MgIrCuBe [F4̄3m, no. 216] | r2SCAN meta-GGA | density ρ: 9.61 g/cm^3 | signed distance to the hull of all other phases (positive above): 227 meV per atom | total DOS at the Fermi energy: 0.31 per eV per atom
Li2Th(CN2)3 [P6322] | DFT (PBEsol) | density ρ: 3.97 g/cm^3
La2Ir2Si2I [I4/mmm] | r2SCAN+rVV10 | density ρ: 8.38 g/cm^3 | cohesive energy per atom: 6.13 eV/atom | total DOS at the Fermi energy: 0.225 per eV per atom
RbHg(NO₂)₃ [R3, no. 146] | r2SCAN meta-GGA | density ρ: 4.31 g/cm^3 | signed distance to the hull of all other phases (positive above): 109 meV per atom | cohesive energy per atom: 3.50 eV/atom
post-aragonite barium carbonate | r2SCAN meta-GGA | density ρ: 4.93 g/cm^3 | signed distance to the hull of all other phases (positive above): 47 meV per atom | cohesive energy per atom: 6.04 eV/atom [experiment: BaCO3 (witherite, Pnma): density 4.29 g/cm³]
Zn₃InGaS₅ [R3m, no. 160] | r2SCAN+rVV10 | density ρ: 4.49 g/cm^3 | signed distance to the hull of all other phases (positive above): 108 meV per atom | cohesive energy per atom: 3.38 eV/atom
Pd₂HfTl [Fm3̄m, no. 225] | r2SCAN meta-GGA | density ρ: 13.82 g/cm^3 | cohesive energy per atom: 4.65 eV/atom | total DOS at the Fermi energy: 0.539 per eV per atom
Na₄BaBi₂ [R3̄m, no. 166] | r2SCAN+rVV10 | density ρ: 4.72 g/cm^3 | cohesive energy per atom: 2.38 eV/atom
Mo(PO4)N [Cmc21] | r2SCAN meta-GGA | density ρ: 3.39 g/cm^3 | signed distance to the hull of all other phases (positive above): 52 meV per atom | cohesive energy per atom: 5.43 eV/atom
TcIrB₄ [Pmma, no. 51] | r2SCAN+rVV10 | density ρ: 10.19 g/cm^3 | signed distance to the hull of all other phases (positive above): 13 meV per atom | cohesive energy per atom: 6.88 eV/atom | total DOS at the Fermi energy: 0.29 per eV per atom
Ti₂BeGe₂ [P4/mbm, no. 127] | r2SCAN meta-GGA | density ρ: 5.60 g/cm^3 | signed distance to the hull of all other phases (positive above): 203 meV per atom | cohesive energy per atom: 4.53 eV/atom | total DOS at the Fermi energy: 0.57 per eV per atom
Sr₃MgP [Pm3̄m, no. 221] | r2SCAN meta-GGA | density ρ: 2.55 g/cm^3 | cohesive energy per atom: 2.68 eV/atom
Sc₂GaO₃(BO₃) [P2₁/m, no. 11] | r2SCAN meta-GGA | density ρ: 3.85 g/cm^3 | signed distance to the hull of all other phases (positive above): 30 meV per atom | cohesive energy per atom: 6.51 eV/atom
LaY₂Ni₂ [Cmmm, no. 65] | r2SCAN meta-GGA | density ρ: 6.12 g/cm^3 | signed distance to the hull of all other phases (positive above): 39 meV per atom | cohesive energy per atom: 4.56 eV/atom | total DOS at the Fermi energy: 0.85 per eV per atom
Cs4PdPb2H8 [P-3m1] | r2SCAN meta-GGA | density ρ: 4.45 g/cm^3 | signed distance to the hull of all other phases (positive above): 39 meV per atom | cohesive energy per atom: 2.32 eV/atom | total DOS at the Fermi energy: 0.15 per eV per atom
K₄S₃Cl₂ [Pmn2₁, no. 31] | r2SCAN+rVV10 | density ρ: 2.12 g/cm^3 | signed distance to the hull of all other phases (positive above): 58 meV per atom | cohesive energy per atom: 3.23 eV/atom
TlSeH [P2₁/m, no. 11] | r2SCAN meta-GGA | density ρ: 6.49 g/cm^3 | signed distance to the hull of all other phases (positive above): 13 meV per atom | cohesive energy per atom: 2.55 eV/atom
Sr2Mn2SbAsF2 [P4mm] | r2SCAN meta-GGA | density ρ: 5.20 g/cm^3 | signed distance to the hull of all other phases (positive above): 7 meV per atom | cohesive energy per atom: 4.29 eV/atom
KSb₃O₄I₂ [P1, no. 1] | r2SCAN meta-GGA | density ρ: 4.87 g/cm^3 | signed distance to the hull of all other phases (positive above): 53 meV per atom | cohesive energy per atom: 3.51 eV/atom
SrI₂ (strontium iodide) [Fm3̄m, no. 225] | r2SCAN+rVV10 | density ρ: 4.48 g/cm^3 | signed distance to the hull of all other phases (positive above): 53 meV per atom | cohesive energy per atom: 3.51 eV/atom [experiment: SrI2 (Pbca): density 4549 kg/m³ (298 K), cohesive energy 3.23 eV per atom (heats of formation)]
CeThO4 [P4/mmm] | r2SCAN+rVV10 | density ρ: 8.67 g/cm^3 | signed distance to the hull of all other phases (positive above): 9 meV per atom | cohesive energy per atom: 7.68 eV/atom
Li₂CaSiO₄ (lithium calcium silicate) [Pc, no. 7] | DFT (PBEsol) | density ρ: 2.62 g/cm^3
Rb4(TeO3)Te [P3m1] | r2SCAN meta-GGA | density ρ: 4.07 g/cm^3 | signed distance to the hull of all other phases (positive above): -10 meV per atom | cohesive energy per atom: 3.27 eV/atom
BeSO₄ (beryllium sulfate) [I4̄, no. 82] | r2SCAN meta-GGA | density ρ: 2.50 g/cm^3 | signed distance to the hull of all other phases (positive above): -185 meV per atom | cohesive energy per atom: 5.00 eV/atom [experiment: density 2.44 g/cm³ (α, tetragonal)]
ScNi₂Al₅ [I4/mmm, no. 139] | r2SCAN meta-GGA | density ρ: 4.25 g/cm^3 | signed distance to the hull of all other phases (positive above): 33 meV per atom | cohesive energy per atom: 4.48 eV/atom | total DOS at the Fermi energy: 0.37 per eV per atom
SrPtP₂ [Cmcm, no. 63] | r2SCAN meta-GGA | density ρ: 6.75 g/cm^3 | signed distance to the hull of all other phases (positive above): 70 meV per atom | cohesive energy per atom: 4.58 eV/atom | total DOS at the Fermi energy: 0.03 per eV per atom
Tl₂NiMnO₆ [R3, no. 146] | r2SCAN+U | density ρ: 8.72 g/cm^3 | signed distance to the hull of all other phases (positive above): 74 meV per atom
Li₃WO₄ [P1̄, no. 2] | r2SCAN meta-GGA | density ρ: 6.20 g/cm^3 | signed distance to the hull of all other phases (positive above): 44 meV per atom | cohesive energy per atom: 5.31 eV/atom
Cs₂KAlP₂ [Ibam, no. 72] | r2SCAN+rVV10 | density ρ: 3.47 g/cm^3 | cohesive energy per atom: 2.89 eV/atom
Li2GeS3 [C2/m] | r2SCAN meta-GGA | density ρ: 3.05 g/cm^3 | signed distance to the hull of all other phases (positive above): 121 meV per atom | cohesive energy per atom: 3.54 eV/atom
V₄MoO₁₃ [P1, no. 1] | r2SCAN meta-GGA | density ρ: 3.61 g/cm^3 | signed distance to the hull of all other phases (positive above): 19 meV per atom | cohesive energy per atom: 5.77 eV/atom
TlBiF₄ [P4/mmm, no. 123] | r2SCAN meta-GGA | density ρ: 7.70 g/cm^3 | signed distance to the hull of all other phases (positive above): 39 meV per atom | cohesive energy per atom: 3.67 eV/atom